bare α-Al2O3(0001), surface Al atom (bonded to H and 3 O; 0.5 Å above the adsorbate-free surface's top heavy atom) beside reacted Si2H6 (split into H5Si2 (on O) and H (on Al)), coverage 0.73 per nm² / r²SCAN ΔSCF on r²SCAN+rVV10 geometries (remark: its lab check passed, but had no case like this; other products may be lower) / Al 2p3/2 core-level shift with respect to the substrate line -0.22 eV / initial-state component of the Al 2p3/2 binding energy shift with respect to the substrate line -0.39 eV / ΔBE_final(Al 2p3/2) vs. substrate peak 0.17 eV